First-principles data

formula; symmetry; system; theory; remark; result
α-quartz GeO2; P3121; C migration by the vacancy mechanism, path: the lowest for long-range travel, on O's site, paired with a vacancy of O, charge 0; r2SCAN; "a rival form or path lies close; the supercell may bias an open shell's anisotropy; not checked against measurements"; "E_m(ΔV/V_0 = -1.5%, hydrostatic strain) 2.668 eV; E_m(ΔV/V_0 = +1.5%, hydrostatic strain) 2.601 eV; E_m at -2% biaxial (001) in-plane strain 2.604 eV; E_m at +2% biaxial (001) in-plane strain 2.666 eV; minimum hopping barrier among orientations at ε = -1% under uniaxial stress σ ∥ [100] 2.644 eV; minimum hopping barrier among orientations at ε = +1% under uniaxial stress σ ∥ [100] 2.659 eV"
Y-doped polar orthorhombic Hf0.75Zr0.25O2 (Pca2₁) with Y on 12.5% of cation sites and charge-compensating vacancies on 3.12% of O sites; -; σ = 0, single SQS configuration, Hf21Zr7Y4O62; r2SCAN+rVV10; not checked against measurements; calculated E_g (counting any defect levels) 4.26 eV
bare Ir(111); -; "band of the bend of CH bonded to two C and Ru (mixed with the C-C stretch of CH bonded to two C and Ru; the highest in wavenumber of 5 such; one mode per cell) at the reacting site after the step Ru(EtCp)2 → C14H17Ru* + H* (Ru(EtCp)2 dissociates at a C-H bond of an ethyl's CH3), 1.0 nm² cell"; r2SCAN+rVV10; the product may have lower forms; relative contribution of the named vibration to the band 45 %
magnesium oxide (MgO); No. 225; Zr-for-Mg substitution (Zr_{Mg}), total spin moment of 0 μB in the +2 charge state and 1 μB in the +1 charge state; HISS; such values missed their lab check; "structural relaxation energy of the q = +2 state from the atomic positions of the q = +1 state 1.35 eV; dimensionless Huang–Rhys coupling constant S for the defect relaxing in charge state +2 from its charge +1 geometry 16; effective mode energy in charge state +2, one-dimensional +2/+1 configuration coordinate 81 meV; structural relaxation energy of the q = +1 state from the atomic positions of the q = +2 state 1.36 eV; dimensionless Huang–Rhys coupling constant S for the defect relaxing in charge state +1 from its charge +2 geometry 17; effective mode energy in charge state +1, one-dimensional +2/+1 configuration coordinate 79 meV"
hydroxylated hexagonal La2O3(0001), with 10.0 OH per nm²; -; "surface O atom (bonded to H and 2 La; accepting an H bond from O; 0.2 Å above the adsorbate-free surface's top heavy atom) beside intact adsorbed HCOOH, coverage 0.83 per nm²"; PBEsol ΔSCF on r2SCAN+rVV10 geometries; "its lab check passed, but had no case like this; one of several forms of this termination; the surface is metastable, as it has a lower form; the substrate's O line converged slowly; at best metastable, as a reacted form is lower; a bond of the surface opens; a little less sure, as it converged slowly"; O 1s binding energy shift relative to the substrate peak 2.29 eV
diamond cubic silicon; No. 227; Al-Te pair (Al_{Si}–Te_{Si}), lowest-energy configuration for each charge state; r2SCAN; -; "lowest eigenvalue of the elastic dipole tensor in charge state +1, with the Fermi level at the VBM (positive for lattice expansion) 9.8 eV; intermediate principal component of the defect elastic dipole in charge state +1, Fermi energy at the valence-band maximum, positive for a defect that expands the host 11.3 eV; maximum eigenvalue of the elastic dipole tensor P_ij for q = +1 and E_F = E_VBM (positive = expansive) 11.3 eV"
isolated Bi(ads) at step B (triangular microfacet) of Au(111); -; -; r2SCAN+rVV10; this method missed its lab check on barriers; "E_d on the upper terrace (hop mechanism) 0.104 eV; migration barrier along the step bottom, by hopping 0.454 eV; step-descent barrier by hopping, from the upper step edge 0.633 eV; additional step-edge barrier for hopping down, taken as descent saddle energy minus terrace saddle energy 0.385 eV; step-descent barrier by exchange, from the upper step edge 0.167 eV; additional step-edge barrier for exchange descent, taken as descent saddle energy minus terrace saddle energy -0.081 eV"
reaction 22 TiSi(s) + Ti(N(CH3)2)4(g) → 11 TiSi2(s) + 8 TiC(s) + 4 TiN(s) + 12 H2(g); -; -; optB88-vdW//rev-vdW-DF2; this method missed its lab check, putting depositions too far uphill; "reaction energy (electronic) -8.76 eV; free energy of reaction, ΔG_r, at 200 °C and a partial pressure of 1 bar for each gas -17.40 eV; free energy of reaction, ΔG_r, at 300 °C and a partial pressure of 1 bar for each gas -18.62 eV; free energy of reaction, ΔG_r, at 400 °C and a partial pressure of 1 bar for each gas -19.86 eV"
Si2H6* → SiH3SiH2* + H* on Ni/Si-terminated NiSi(111) with 8.6 preadsorbed CO per nm²; -; surface cell area 1.16 nm²; RPBE//rev-vdW-DF2; "the surface itself rearranges; the layer rearranges into a higher form than its reference, and a lower one may exist; it binds differently on the clean surface; the clean surface's value is doubtful"; change in transition-state energy from the clean surface, with both energies relative to the gas 1.57 eV
zinc-blende InP; F-43m; Mg on In's site next to interstitial H, charge 0, C3v symmetry; HSE06 at r2SCAN's lattice; the cell may be too small; "d(H–P) at the defect (64-atom host supercell, 1 k-point) 1.409 Å; d(Mg–H) at the defect (64-atom host supercell, 1 k-point) 2.072 Å"
amorphous organosilica (SiCOH) with a quarter of its siloxane linkages replaced by Si-CH2-Si (represented by Si32C16O48H32); -; one NH3 molecule, at one cell's bottleneck, in a ring of 10 Si, 3 C and 7 O atoms, centred 2.07 Å from the nearest atom of the undisturbed glass, closest contact H to O 1.94 Å; rev-vdW-DF2 on r2SCAN+rVV10 geometries; "not checked against measurements; the glass is a bond-switching model"; "permeation energy barrier ΔE_perm (top of the easiest pathway through the glass, with the free gas as zero) 0.45 eV; activation energy for diffusion, from the most stable site to the top of the easiest path through the glass 0.91 eV"
bare amorphous InGaZnO4; -; "band of the antisymmetric C-H stretch of CH3 bonded to two Zn (the lower in wavenumber of 2 such; one mode per cell) at the reacting site after the step AlMe2* → AlMe* + Me* (earlier: AlMe3 monomer dissociates at its bond to Me), cell area 1.2 nm²"; rev-vdW-DF2; "not checked against measurements; one small patch, and a learned potential made the glass; the product may have lower forms"; infrared intensity per cell for polarization perpendicular to the surface 0.3 km/mol
second intermediate in the aqueous cleavage of the Ge-Si bond of Ge(OH)2-Si on an edge of a ten-atom cage cut from silicon and capped with H, as on a (100) face, with Si elsewhere (a cluster model of SiGe) by HF; -; "3 further explicit waters, etchant at 1 mol/L, associative path; at this point: with the bond broken and a new group on the center"; ωB97M-V/SMD//B3LYP-D4; -; "net atomic charge of the germanium centre from intrinsic atomic orbitals 1.40 e; IAO charge on the leaving Si -0.39 e; bond order (Wiberg) of the new Ge–F linkage 0.60"
beta-Ga2O3; C2/m; Cl on O's site next to Li on Ga's site, charge +1, spin 1, on the Ga site with 4 O at a mean 1.84 Å and the O site with 3 Ga at a mean 1.91 Å, about Cs symmetry, nucleus: O with 3 Ga at 1.86 to 2.04 Å, 2.4 Å from the atom with the most spin, mean of 2 alike; HSE06; -; "¹⁷O isotropic hyperfine coupling constant -22.3 MHz; electron–nuclear dipolar coupling constant T for ¹⁷O (A∥ = A_iso + 2T) -15.4 MHz; ¹⁷O C_Q 2.42 MHz; quadrupolar asymmetry parameter η_Q 0.15; ∫(ρ↑ − ρ↓) dV over the atom's Voronoi cell 0.177 electrons; site-projected net spin of s character (PAW sphere) 0.007 electrons"
amorphous In-Ga-Zn-O (In:Ga:Zn = 2:3:1); -; "O atom (bonded to 3 In and 1 Zn; 3.01 Å from the defect) at interstitial H (charge -1; as a hydroxyl; nearest metals Zn at 2.4 Å, In at 2.5 Å, In at 2.5 Å, Ga at 2.7 Å and Ga at 2.7 Å)"; r2SCAN; "not checked against measurements; a learned potential made the glass; metals trap two of the electrons, and in HSE06 such forms are almost never as stable as charge +1; without the cell's charged background, about 0.2 eV higher per unit of positive charge; with the core hole its sign may differ"; "initial-state O 1s core-level shift (CLS) from the mean O binding energy in the defect-free film -0.46 eV; initial-state O 1s core-level binding energy shift relative to the same atom in the defect-free structure -0.20 eV"
rutile TiO2 with 1 Lu for Ti and 1 interstitial H in 16 formula units; -; lowest arrangement found, stress-free, space group P1; r2SCAN+rVV10; "not checked against measurements; the rutile cell can't hold a distortion that may lower it; 4f levels left out"; "O contribution to the valence band maximum 0.97; fractional contribution of titanium to the conduction band edge 0.95; fractional contribution of oxygen to the conduction band edge 0.05"
rock-salt tantalum carbide; -; Re-for-Ta substitution (Re_{Ta}); r2SCAN; not checked against measurements; "Ω_rel -1.9 Å^3; slope of the defect formation energy versus biaxial strain in the (001) plane (tensile positive) 66 meV/%; strain coefficient of the formation energy for uniaxial stress along [100], tension positive 28 meV/%"
amorphous In-Ga-Zn-O (In:Ga:Zn = 4:1:1); -; "In atom (with a share of the trapped electrons; neighbours O at 2.17, 2.19, 2.19 and 2.27 Å; nearest metal In at 2.99 Å; 1.89 Å from the defect) at an O vacancy with one H 2.9 Å away (charge -1; as H on metal; the missing O was bonded to 3 In and 1 Zn; the metals nearest to the vacant site are In at 1.9 Å, In at 2.1 Å, Zn at 2.2 Å, In at 2.2 Å and In at 3.6 Å)"; r2SCAN; "a learned potential made the glass; it may ionize in a larger cell; metals trap two of the electrons, and in HSE06 such forms are almost never as stable as charge +1"; increase in s-electron count within the atomic sphere relative to the same atom without the defect 0.13
ruthenium aluminide (RuAl); No. 221; migration of the I interstitial, resting configuration: I substitutes for Al and expels it, in I2 gas at 1 bar, ideal dilute solution without compound formation; r2SCAN + harmonic transition-state theory; "not checked against measurements; the lowest interstitial has a host atom off its site, which may take a high barrier to reach; the small cell strains the interstitial, raising its energy; the small cell strains the saddle, raising its energy; reaching this path from the most stable site may cost more"; "base-10 logarithm of the permeability in atoms per meter per second at 100 °C -117.6; base-10 logarithm of the permeability in atoms per meter per second at 400 °C -57.3; base-10 logarithm of the permeability in atoms per meter per second at 800 °C -29.3"
(100) surface of LiF; -; ligand transfer F* + Si(CH3)3(OCH3) → OCH3* + SiF(CH3)3, which hands OCH3 to a top Li atom (originally bonded to 5 F), 1.18 nm² surface cell; r2SCAN+rVV10; not checked against measurements; "binding energy of the reactant on the surface before reaction (negative if bound) -0.57 eV; net reaction energy including product desorption, relative to the separated reactants, for the lowest-energy surface form found 0.47 eV"
Al2O3 on Si(001); -; "O atom (bonded to 2 Al at 1.70 to 1.71 Å with an angle of 137°; 6.1 Å from the defect's centre; 3.6 Å into the amorphous Al2O3 from the other interface) at an O vacancy (charge 0; 6.7 Å into the amorphous Al2O3 from the interface) in a stack"; PBEsol ΔSCF on HSE06 geometries; "atoms' shifts narrowly missed their lab check; one small model of the interface; includes a wider rearrangement of the stack"; "O 1s core-level shift with respect to the mean binding energy in the interior of a-Al2O3 without the defect -1.67 eV; initial-state component of the O 1s binding-energy shift, referenced to the average peak position inside the pristine a-Al2O3 -1.62 eV; final-state shift ΔE_FS(O 1s) vs. the mean line inside a-Al2O3 without the defect -0.05 eV"
layered hexagonal (held flat) GaN with Mg on 25% of the cation sites and Mo on 8.33% of the cation sites; -; stress-free, one quasi-random Ga32Mg12Mo4N48 cell; r2SCAN+rVV10; an electronic state is unsure; "N effective coordination number 3.8; average bond distance of N to its bonded neighbors 1.982 Å"
an In vacancy near the interface of Al2O3 on In0.5Ga0.5As(110); -; 7.0 Å into the In0.5Ga0.5As from interface 2, the lower (110) face of In0.5Ga0.5As against Al2O3, at a site bonded to 4 As; HSE06; one site in one model; "net spin moment, q = 0 1 Bohr magnetons; shortest As···As separation across the vacancy, charge state 0 3.65 Å; max. Hirshfeld spin per atom (As, q = 0) 0.47 Bohr magnetons"
SiO2(101) (α-cristobalite, 4.9 single silanols/nm²); -; "band of the O-H stretch of OH bonded to Hf (the 3rd highest in wavenumber of 3 such; one mode per cell) at the reacting site before the step Hf-O-H* + TiCl4 → Hf-O-TiCl3* + HCl (earlier: HfCl4 binds at O-H and loses Cl as HCl, then H2O replaces the grafted group's Cl with OH, releasing HCl (three times)), cell area 1.6 nm²"; rev-vdW-DF2; such values missed their lab check in r2SCAN+rVV10; harmonic vibrational frequency 3683 cm⁻¹
monoclinic ZrO2; P21/c; Si on Zr's site next to a vacancy of Zr, charge -4, C1 symmetry; PBEsol at r2SCAN's lattice; -; mean Si–O distance (defect Si to 2 O neighbours) 1.592 Å
Ti2CN; No. 141; Fe diffusion via vacancies, ordered alloy, substitutional on the Ti site, paired with a Ti vacancy; r2SCAN; -; "Bader charge of Fe in the lowest-energy configuration 1.21 e; magnetic moment of Fe in the lowest-energy state 2.91 Bohr magnetons; relaxation volume in the lowest-energy state -2.7 Å^3; d_min(Fe-C) in the lowest-energy configuration 1.96 Å; d_min(Fe-N) in the lowest-energy configuration 2.20 Å"
Ni3Si; Pm-3m; interstitial Os; PBEsol on r2SCAN geometries; "not checked against measurements; it pushes an atom of Ni off its site"; E_sol(Os) vs. bulk Os 4.91 eV
C; Fd-3m; B on C's site next to O on C's site, charge 0, spin 1/2, about Cs symmetry, nucleus: C with 4 C at 1.53 to 1.55 Å, 2.33 Å from the atom with the most spin; r2SCAN on HSE06 geometries; -; ∫(ρ↑ − ρ↓) dV over the atom's Voronoi cell 0.037 electrons
wurtzite zinc oxide; -; P-for-O substitution (P_{O}), total spin moment of 1 μB in the +2 charge state and 0 μB in the +1 charge state; HSE06; "one charge is never the lowest (negative U); such energies were too low in their lab check"; "vertical optical emission energy, conduction band to defect, charge +2 before capture 0.53 eV; vertical photoionisation energy for electron release from charge state +1 2.27 eV; vertical photoluminescence energy for hole capture at charge +1 0.27 eV; vertical hole photoionization energy of the defect in charge state +2 2.02 eV"
intermediate of the gas-phase protolysis MoCp2Cl2 + N2H4 → Mo(NH2NH)Cp2Cl + HCl; -; spin multiplicity 1, reacting bonds limited to the existing H-N and the new Mo-N; ωB97X-D3(BJ); -; "H–Cl separation for the bond created by the reaction 1.96 Å; Mayer bond order (MBO) of the H–Cl bond created during the reaction 0.34"
SiO2/4H-SiC structure (polar faces) after nitridation; -; "O atom (bonded to 2 Si at 1.59 to 1.60 Å with an angle of 139°; 4.8 Å from the defect's centre; 3.5 Å into the amorphous SiO2 from the interface at the C face (000-1) of 4H-SiC) at an O vacancy (charge 0; 4.3 Å into the amorphous SiO2 from the interface at the C face (000-1) of 4H-SiC) in a stack"; HSE06; one small model of the interface; ground-state O partial charge from intrinsic atomic orbitals -0.93 e
amorphous In-Ga-Zn-O (In:Ga:Zn = 1:1:4); -; "In atom (bonded to 5 O; 3.68 Å from the defect) at an O vacancy holding one H (charge -1; as H on metal; the missing O was bonded to 1 Ga and 2 Zn; nearest metals Ga at 1.6 Å, Zn at 1.7 Å, Zn at 2.3 Å, Zn at 3.1 Å and Zn at 3.2 Å)"; LAK on r2SCAN geometries; "such values missed their lab check, which had only other elements; a learned potential made the glass; metals trap two of the electrons, and in HSE06 such forms are almost never as stable as charge +1"; ¹¹⁵In NMR quadrupolar coupling parameter C_Q -267 MHz